[r²SCAN+rVV10] SnGeSe4 (I-4): bulk modulus = 20 GPa
[r²SCAN] trigonal Au5 Cs2 In8 (P3m1, #156): bulk modulus = 34 GPa
[r²SCAN] Hf2Ni4Cu (C2/m): bulk modulus = 176 GPa
[r²SCAN] orthorhombic B2 Ca3 O6 (Pnnm, #58): bulk modulus = 102 GPa
[r²SCAN+rVV10] rhombohedral Bi1 O3 Sr4 (R-3m, #166): bulk modulus = 71 GPa
[r²SCAN+rVV10] TlAgAlOF5 (Imma): bulk modulus = 40 GPa
[r²SCAN] karrooite (MgTi2O5) (Cmcm): bulk modulus = 178 GPa; vs measured: bulk modulus 165 GPa (karrooite (pseudobrookite type), ordered cations, K' fixed at 4, high-pressure X-ray diffraction)
[r²SCAN+rVV10] rhombohedral Bi1 Se2 Si1 (R-3m, #166): bulk modulus = 65 GPa
[r²SCAN] cubic Co1 Pa1 Sn1 (F-43m, #216): bulk modulus = 134 GPa
[r²SCAN] orthorhombic Al2 Ni1 Sr1 (Cmcm, #63): bulk modulus = 60 GPa
[r²SCAN+rVV10] orthorhombic Cl4 S1 Se1 Sn1 Zn2 (Pmm2, #25): bulk modulus = 23 GPa
[r²SCAN+rVV10] trigonal In3 Li2 Na1 S3 Se3 (P31m, #157): bulk modulus = 50 GPa
[r²SCAN] orthorhombic Al1 Ir2 O6 (Pbcn, #60): bulk modulus = 243 GPa
[r²SCAN] orthorhombic Cr1 Ni1 S4 Ti1 (Imma, #74): bulk modulus = 88 GPa
[r²SCAN] rutile-type MnF2: bulk modulus = 97 GPa; vs measured: bulk modulus 88.3 GPa (ultrasonics)
[r²SCAN+U] LuMnO3 (Pnma): bulk modulus = 182 GPa